Calculated properties

When a layer of O atoms adsorbed on the (210) surface of TiSi terminated by Si and Ti (axes b < c < a, 10.3 O atoms/nm²) is calculated with r²SCAN+rVV10 on rescaled rev-vdW-DF2 geometries (remark: the same calculation in rev-vdW-DF2 missed its lab check on pure metals), the E_ads per O atom vs. gas-phase H2O − H2, negative when exothermic is -1.52 eV.
We ran transition-state theory on HSE06-D3(BJ)//r²SCAN+rVV10 on the etch step (*O)SiF3 + COF2(g) → *OCOF + SiF4(g) (COF2 breaking the last Si-O back bond; once the site has reacted with 2 HF) on amorphous SiO2 surface with 4.1 fluorine atoms per square nanometer (Si site with initial Si-F bond lengths of 1.56, 1.57 and 1.57 Å and Si-O of 1.60 Å, cleavage of the 1.60 Å bond, 1.45 nm² surface cell) (remark: r2SCAN+rVV10 missed its lab check on barriers; one patch of a glass that a learned potential made; one site of one small amorphous model; the surface is metastable, as it has a lower form) and found that its log₁₀[r(1 Torr, 25 °C)/s⁻¹] for reaction from the gas phase (r per free site) is -40.0, its log₁₀[r(1 Torr, 250 °C)/s⁻¹] for reaction from the gas phase (r per free site) is -23.1, its log₁₀[r(1 Torr, 600 °C)/s⁻¹] for reaction from the gas phase (r per free site) is -13.9, its log10 of the forward rate constant (s⁻¹) at 25 °C, starting from the adsorbed reactant is -33.5, its log10 of the forward rate constant (s⁻¹) at 250 °C, starting from the adsorbed reactant is -14.8 and its log10 of the forward rate constant (s⁻¹) at 600 °C, starting from the adsorbed reactant is -4.9.
We ran r²SCAN on the F-O pair (both atoms off-center substitutionals on Ni sites) in AlNi (Pm-3m, no. 221) (CsCl prototype, supercell of 108 sites, d = 2.57 Å, d_site = 2.86 Å, no host neighbours in common, F next to 4 Al, O next to 4 Al and 1 Ni) and found that its change in relaxation volume upon pair formation is -2.6 Å3, its largest shift in position of any host atom is 0.28 Å, its partial charge on fluorine from Bader analysis is -1.04 e, its nearest F–Al separation is 2.00 Å, its displacement of F from the ideal lattice site is 1.45 Å and its partial charge on oxygen from Bader analysis is -1.70 e.
We ran PBEsol on rescaled r²SCAN geometries on diffusion of interstitial Cl in Ni2Si (Pnma, no. 62) (remark: not checked against measurements; the small cell strains the interstitial, raising its energy; the small cell strains the saddle, raising its energy; an unconverged hop may be higher) and found that its migration energy for three-dimensional diffusion excluding zero-point energy is 0.79 eV and its migration energy Em for three-dimensional diffusion including r2SCAN ZPE is 0.78 eV.
We ran binary-encounter-Bethe (BEB) theory on G0W0 levels//ωB97X-D3(BJ) on gaseous SiCl2(py) (name: dichloro(pyridine)silicon) (remark: not checked against measurements) and found that its Maxwellian EII rate coefficient at kT_e = 2 eV is 9.7e-16 m³/s, its Maxwellian EII rate coefficient at kT_e = 3 eV is 6.6e-15 m³/s, its Maxwellian EII rate coefficient at kT_e = 5 eV is 3.8e-14 m³/s and its Maxwellian EII rate coefficient at kT_e = 10 eV is 1.8e-13 m³/s.
When a single Ag adatom on monolayer h-BN under 1.5% of biaxial tension is calculated with transition-state theory on rev-vdW-DF2 (remark: the same calculation in r2SCAN+rVV10 missed its lab check on barriers; the search for paths was incomplete; a saddle lies slightly off the traced path; the prefactor is assumed, and may be tenfold off; only a scale, as the barrier is under 3 kT), the Γ_hop per path in the easiest direction at 25 °C is 5.5e+12 s⁻¹, the Γ_hop per path in the easiest direction at 100 °C is 7.1e+12 s⁻¹, the Γ_hop per path in the easiest direction at 250 °C is 1e+13 s⁻¹ and the Γ_hop per path in the easiest direction at 400 °C is 1.3e+13 s⁻¹.
When a surface Ta atom (bonded to 5 N, and to F of the adsorbate; 0.5 Å below the adsorbate-free surface's top heavy atom) beside adsorbed atomic F on clean, distorted cubic TaN(100) surface (surface coverage 0.65 nm⁻²) is calculated with RPBE ΔSCF on r²SCAN+rVV10 geometries (remark: its lab check passed, but had no case like this; the thin slab distorts; the surface is metastable, as it has a lower form; the slab is probably too thin, so it may be 0.4 eV off; its calibration, in a metal, may not carry over), the binding energy of the Ta 4f7/2 photoemission line (zero at the Fermi level, calibrated using one measured line) is 24.15 eV.
When a shorted capacitor of polar (Pca21) Hf0.5Zr0.5O2 (111) between Ru(0001) electrodes (6 cation planes thick, ordered alloy, hcp Ru strained to fit the film, abrupt single-domain model, polarization counted from cubic fluorite, with Pt in place of the metal of the electrode's first plane at its top interface, polarized toward the top interface) is calculated with LDA on r²SCAN+rVV10 geometries (remark: the same calculation in HSE06 missed its lab check), the electron SBH at the interface on the tail side of the polarization vector is 1.52 eV, the Φn (P pointing toward the interface) is 1.77 eV, the hole Schottky barrier height with polarization pointing away from the interface is 2.45 eV and the hole barrier Φh at the interface with positive bound polarization charge is 2.21 eV.
We ran HSE06-D3(BJ) on r²SCAN+rVV10 geometries on a bilayer of GaSe-type GaInS2 (S-Ga-In-S from the bottom) on GaSe in AbbA AbbA stacking (sites lettered from the bottom, anions in capitals, strained to a common lattice) (remark: not checked against measurements; sensitive to the layer spacing, which this method didn't relax) and found that its stacking energy relative to AbbA BccB is 105.92 meV per unit cell.
When CH3OH(ads) → CH3O(ads) + H(ads) on acetylacetonate-covered Mo(110) (2.3 ligands/nm²) (1.75 nm² cell, acac: acetylacetonate) is calculated with RPBE//rev-vdW-DF2 (remark: not checked against measurements; the layer has a lower arrangement that the search missed), the ΔEr (each adsorbed species calculated separately) is -1.03 eV.
We ran RPBE//rev-vdW-DF2 on Hf(HI)(NH)I2* formation from Hf(NH2)I3* on Hf/N-terminated HfN(100) (remark: this method puts whole depositions too far uphill) and found that its ΔEr (each adsorbed species calculated separately) is 2.17 eV.
When dissolved Fe in Hf (P63/mmc) is calculated with PBEsol on r²SCAN geometries (remark: the same calculation in r2SCAN missed its lab check on differences between solutes), the activation energy for vacancy-mediated diffusion at equilibrium, referenced to the most stable site is 3.00 eV.